First-principles data

GaP, Cr substituting for Ga, q = -1, 4 unpaired spins, without phonon-carrier scattering; PBEsol (partly with r2SCAN force constants) + T-matrix and Boltzmann transport (remark: the same calculation in r2SCAN missed its lab check on dopants that give free carriers; the defect's scattering is probably a little low; leaves out scattering by the defect's spin or reorientation; rough, as its electronic state depends on the k-points; sensitive to a small gap between the defect's levels); defect concentration for a 10% reduction in lattice thermal conductivity at 300 K: 7e+17 cm^-3; defect concentration for a 50% reduction in lattice thermal conductivity at 300 K: 1.3e+19 cm^-3
cubic BAs [F-43m], interstitial Fe, charge +1, 3 unpaired electrons, no free-carrier scattering; PBEsol (partly with r2SCAN force constants) + T-matrix and Boltzmann transport (remark: the same calculation in r2SCAN missed its lab check on dopants that give free carriers; leaves out scattering by the defect's spin or reorientation; rough, as its electronic state depends on the k-points; sensitive to a small gap between the defect's levels); defect concentration for a 10% reduction in lattice thermal conductivity at 300 K: 4.4e+17 cm^-3; defect concentration for a 50% reduction in lattice thermal conductivity at 300 K: 4.6e+18 cm^-3
rutile O2Sn [P4_2/mnm, No. 136], Mg substituting for Sn, charge state -1, 1 unpaired electron, free-carrier scattering neglected, directionally averaged; r2SCAN + T-matrix and Boltzmann transport (remark: this method missed its lab check on dopants that give free carriers; the defect's scattering is probably a little low; leaves out scattering by the defect's spin or reorientation; the change in the bonds probably reaches beyond the atoms calculated; sensitive to a small gap between the defect's levels); defect concentration for a 10% reduction in lattice thermal conductivity at 300 K: 2e+19 cm^-3; defect concentration for a 50% reduction in lattice thermal conductivity at 300 K: 2.8e+20 cm^-3
AlN, C substituting for N, C shifted off its lattice site (interstitial-like, adjacent vacancy), net defect charge +5, no phonon scattering by carriers, direction-averaged; r2SCAN + T-matrix and Boltzmann transport (remark: this method missed its lab check on dopants that give free carriers; the defect's scattering is probably a little low); defect concentration for a 10% reduction in lattice thermal conductivity at 300 K: 2.1e+18 cm^-3; defect concentration for a 50% reduction in lattice thermal conductivity at 300 K: 2.7e+19 cm^-3
MgO, interstitial Fe atom, q = +3, 5 unpaired spins, without phonon-carrier scattering; PBEsol (partly with r2SCAN force constants) + T-matrix and Boltzmann transport (remark: the same calculation in r2SCAN missed its lab check on dopants that give free carriers; the defect's scattering is probably a little low; leaves out scattering by the defect's spin or reorientation); defect concentration for a 10% reduction in lattice thermal conductivity at 300 K: 8.8e+18 cm^-3; defect concentration for a 50% reduction in lattice thermal conductivity at 300 K: 1.2e+20 cm^-3
beta-Si3N4 [P63/m], Al on Si's site, neutral, 1 unpaired electron, averaged over directions; r2SCAN + T-matrix and Boltzmann transport (remark: this method missed its lab check; leaves out scattering by the defect's spin or reorientation; this method makes the pure crystal's conductivity far too high; a defect's relative effect may be much too large; sensitive to a small gap between the defect's levels); defect concentration for a 10% reduction in lattice thermal conductivity at 300 K: 1.2e+19 cm^-3; defect concentration for a 50% reduction in lattice thermal conductivity at 300 K: 1.8e+20 cm^-3
3C-SiC [F-43m], Br on C's site, charge +1, no free-carrier scattering; PBEsol (partly with r2SCAN force constants) + T-matrix and Boltzmann transport (remark: the same calculation in r2SCAN missed its lab check on dopants that give free carriers; the defect's scattering is probably a little low; may not be converged in the phonon mesh; from a small supercell, whose images affect the defect strongly); defect concentration for a 10% reduction in lattice thermal conductivity at 300 K: 1.6e+18 cm^-3; defect concentration for a 50% reduction in lattice thermal conductivity at 300 K: 4.5e+19 cm^-3
ZnInGaO4 [R3m], Gd on In's site, ordered model, neutral, averaged over directions; PBEsol (partly with r2SCAN force constants) + T-matrix and Boltzmann transport (remark: the same calculation in r2SCAN missed its lab check; the real, disordered material conducts heat much less well); defect concentration for a 10% reduction in lattice thermal conductivity at 300 K: 1.2e+20 cm^-3
wurtzite GaN [P63mc], interstitial Cl, charge +1, no free-carrier scattering, averaged over directions; PBEsol (partly with r2SCAN force constants) + T-matrix and Boltzmann transport (remark: the same calculation in r2SCAN missed its lab check on dopants that give free carriers; the defect's scattering is probably a little low); defect concentration for a 10% reduction in lattice thermal conductivity at 300 K: 2.3e+18 cm^-3; defect concentration for a 50% reduction in lattice thermal conductivity at 300 K: 3.6e+19 cm^-3